{"formula": "cubic In3S4", "sg": "No. 227", "case": "+1% uniaxial strain parallel to [001]", "xc": "PBEsol", "calculated VBM–CBM gap [eV]": 0.0}
{"formula": "tetragonal PtTiSr2O6", "sg": "No. 87", "xc": "HSE06", "calculated VBM–CBM gap [eV]": 2.6}
{"formula": "rhombohedral InAg2RhLa4", "sg": "No. 166", "case": "+2% biaxial strain parallel to (0001)", "xc": "r2SCAN", "calculated VBM–CBM gap [eV]": 0.0}
{"formula": "cubic iron trifluoride", "sg": "No. 221", "case": "AFM ↑↓↑↓", "xc": "LDA (VWN)", "calculated VBM–CBM gap [eV]": 0.0}